DFT results

Calculations on the (10-10) surface of 10H-SiC [P3m1] with r²SCAN (remark: may be polar) yield a surface energy γ of 3.47 J/m2. When SiC (phase not stated) is measured, the mean surface energy is 2.8 J/m² (ceramic). With r²SCAN, we obtain for PdB5P7O26 (17-1) [P2] (remark: may be polar) a surface energy γ of 0.96 J/m2.